First-principles data

A La_{Y} center in Y2AuIn8 [Cmmm, #65] (1 out of 6) was studied in N12, where its DOS within ~0.4 eV of E_F equals 0.433 states/eV per atom. Within r²SCAN, PtGaSi(101) [P4/nmm, #129] (10.1-Å-thick slab) is found to have a surface energy σ of 1.01 J/m^2. Within TASK, Nb4SnSe8(001) [F-43m, #216] (10.5-Å-thick slab) is found to have an ionization potential of 4.68 eV. Within PET-OMat-S (machine-learned potential), the (11-20) surface of EuAl2Ge2 [P-3m1] (8.4 Å film) is found to have a surface energy σ of 0.78 J/m^2. Within MEAM (force field), TiV [P4/nmm] is found to have a B_0 of 135 GPa. An ultrathin sheet of BiSbSe2Te [R3m, #160] (1 layer thick) was studied in DFT-LDA, where its conduction band minimum below the vacuum level equals 5.04 eV. The (010) surface of HgIn2PbCl4 [C2/m] (8.7 Å film) was studied in HSE, where its calculated lowest direct band-gap energy E_dir equals 2.990 eV. An Au_{Pd} center (site 2 of 5) in ScPd14Zn [P4/mmm, #123] (3.57% Au substitution) was studied in HSE, where its DOS within ~0.4 eV of E_F equals 0.703 states/eV per atom. MnFe3Si4 [R3, #146] was studied in PBEsol+DMFT, where its largest paramagnetic-state d-shell local moment at long times equals 0.526 Bohr magnetons and its largest instantaneous d-electron local moment equals 1.871 Bohr magnetons. Within optB88-vdW, Ag substituting for Au in B11 TiAu [P4/nmm] (25% Ag) is found to have a DOS within ~0.4 eV of E_F of 0.615 states/eV per atom. MgTiAu4(010) [Cmmm, #65] (17.2-Å-thick slab) was studied in MS-PBEl (remark: doubtful: it includes the strain energy of another functional's geometry), where its surface energy σ equals 1.65 J/m^2. Within r²SCAN+SOC, CaMgAgGa(110) [F-43m, #216] (9.8-Å-thick slab) (remark: doubtful: it includes the strain energy of another functional's geometry) is found to have a surface energy σ of 0.70 J/m^2. Within PET-OMat-S (machine-learned potential), Ba3CaZn4Sn4 [C2/m, #12] is found to have a B_0 of 34 GPa. Mg substituting for Al (next to 4 N) in Al3N2As [P63mc] (1 in 24) was studied in HSE, where its substitution energy equals -0.86 eV. Within GGA-PBEsol, a P_{Te} center (site 1 of 2) in Y8SbTe4Se3 [R-3m, #166] (1 out of 8) is found to have a DOS within ~0.4 eV of E_F of 0.427 states/eV per atom. Within HSE, a neutral V_{Zr} center (next to 3 Pd, 12 Zn and 1 Zr) in Zr3PdZn8 [Cm, #8] (36-atom simulation cell, with respect to the elemental phases) (remark: doubtful: it includes the strain energy of another functional's geometry) is found to have an E_f of 2.37 eV. BaAlGeF(101) [P4/nmm, #129] (15.5-Å-thick slab) was studied in PET-OMat-S (machine-learned potential), where its surface energy σ equals 0.58 J/m^2. Within HSE, SrCuBi(11-20) [R3m, #160] (4.6-Å-thick slab) (remark: doubtful: it includes the strain energy of another functional's geometry) is found to have a surface energy σ of 0.55 J/m^2. A neutral V_{Se} center (site 1 of 2) in Zn4S3Se [Cm, #8] (calculated in a cell of 32 atoms) was studied in HSE, where its calculated largest energy gap near the Fermi level equals 2.382 eV and its calculated energy gap between occupied and unoccupied states equals 2.382 eV. Within GGA-PBEsol, an Ag_{Al} center in AlB2 [P6/mmm, #191] (1 out of 24) (remark: doubtful) is found to have a substitution energy of 1.94 eV. Within HSE, Pt5NiGeSi2(100) [I-4m2, #119] (3.9-Å-thick slab) is found to have a DOS within ~0.2 eV of E_F of 0.285 states/eV per atom. Within r²SCAN, Sc5As4S(100) [I4/m, #87] (8.5-Å-thick slab) is found to have a ⟨d_NN⟩ of 2.619 angstrom, an extent of the slab's atomic coordinates along the surface normal of 8.023 angstrom and a minimum interatomic distance of 2.562 angstrom. MoRh3Zn2(101) [P4/mmm, #123] (8.2-Å-thick slab) was studied in r²SCAN+SOC, where its vacuum work function equals 4.30 eV. An Al_{Zn} center (site 3 of 6) in MgZn6O7 [Cm, #8] (1 out of 18) was studied in HSE, where its calculated largest energy gap near the Fermi level equals 2.565 eV and its calculated energy gap between occupied and unoccupied states equals 0.000 eV. Within r²SCAN, CrMn2Co [P4/mmm, #123] (remark: doubtful) is found to have a DOS within ~0.4 eV of E_F of 0.363 states/eV per atom, a spin polarization around the Fermi energy of 50.50 % and a largest single-site spin moment (m_max) of 3.320 Bohr magnetons. AgAuPdSn(110) [F-43m, #216] (4.6-Å-thick slab) was studied in BEEF-vdW (remark: doubtful: it includes the strain energy of another functional's geometry), where its surface energy σ equals 0.63 J/m^2. ScIn2S4 [C2/m, #12] was studied in r²SCAN+D3(BJ), where its DOS within ~0.4 eV of E_F equals 0.453 states/eV per atom. Within HSEsol, Ca2MoO5(100) [C2, #5] (12.9-Å-thick slab) is found to have an ionization potential of 6.35 eV. A Li_{Cu} center in CoPtPdCu [P4mm, #99] (1 out of 8) was studied in GGA-PBEsol, where its substitution energy equals -0.62 eV. Within r²SCAN, a neutral S-on-Bi antisite in Ta3Bi2S6 [P63/mcm] (44-atom cell) is found to have an average displacement of first-nearest-neighbor atoms away from the defect site of -0.266 angstrom and a maximum host-atom displacement Δr_max of 1.557 angstrom. SbS2 [C2/m] was studied in r²SCAN+D3(BJ), where its calculated largest energy gap near the Fermi level equals 1.334 eV and its calculated energy gap between occupied and unoccupied states equals 1.334 eV. Within GGA-PBEsol, Mo3Cr4 [I4/mmm] is found to have a wavenumber of the lowest-lying optical phonon at the Brillouin zone centre (negative if imaginary) of 89.75 cm⁻¹.